{"compound": "amorphous SiO_x (x = 1.5) in a supercell of composition Si44O66", "system": "one H2 molecule, solute at rest in its lowest-energy site in one amorphous cell, centred 2.98 Å from the nearest atom of the solute-free host, minimum solute–host separation r(H–O) = 2.61 Å", "method": "r2SCAN+rVV10", "remark": "the glass is a bond-switching model", "sum of the net Bader charges of the molecule's atoms [e]": 0.00, "intramolecular bond distance [Å]": 0.747, "largest atomic displacement u_max (glass atoms only) [Å]": 0.02, "glass deformation energy E_def [eV]": 0.00}
{"compound": "hydrogenated amorphous silicon carbonitride (SiCN:H) with 39% H (modelled as Si36N22C28H54)", "system": "one H2 molecule, at one cell's lowest site, centred 2.2 Å from the nearest atom of the undisturbed glass, closest contact H to H 2.17 Å, at rest", "method": "r2SCAN+rVV10", "remark": "the glass is a bond-switching model", "sum of the net Bader charges of the molecule's atoms [e]": 0.00, "intramolecular bond distance [Å]": 0.748, "largest atomic displacement u_max (glass atoms only) [Å]": 0.12, "glass deformation energy E_def [eV]": 0.00}
{"compound": "amorphous SiO2", "system": "one triplet O2 molecule, at one cell's lowest site, centred 2.94 Å from the nearest atom of the undisturbed glass, closest contact O to O 2.97 Å, at rest", "method": "r2SCAN+rVV10", "remark": "a learned potential made the glass; the search can miss sites where the gas takes an electron or reacts", "sum of the net Bader charges of the molecule's atoms [e]": -0.01, "spin moment on the molecule normalized to the free-molecule value": 0.99, "intramolecular bond distance [Å]": 1.224, "largest atomic displacement u_max (glass atoms only) [Å]": 0.10, "glass deformation energy E_def [eV]": 0.01}
{"compound": "borophosphosilicate glass (Si28B6P4O75, B:P:Si = 3:2:14)", "system": "one HF molecule, transition state, bottleneck of one cell, ring atoms: 8 Si, 2 B and 10 O, center to nearest atom of unperturbed glass: 2.28 Å, shortest contact: 1.49 Å for H–O", "method": "r2SCAN+rVV10", "remark": "the glass is a bond-switching model; for the intact gas, which may also react with the glass", "sum of the net Bader charges of the molecule's atoms [e]": -0.05, "intramolecular bond distance [Å]": 0.965, "largest atomic displacement u_max (glass atoms only) [Å]": 0.38, "glass deformation energy E_def [eV]": 0.36}